Simulation summary

Task: estimate the DFT (r2SCAN) result for Ca3AsP [Pnma].
Answer: volume 26 Å³/atom